Calculated properties

HISS run on O vacancy near the interface between amorphous HfO2 and monolayer WS2, HfO2 on top, at a depth of 2.1 Å in amorphous HfO2 from interface 1, 3-fold coordinated by Hf (remark: one site in one model; shallow levels aren't counted; a lower structure may be missing) finished: stable charge across the gap of monolayer WS2 = 2 e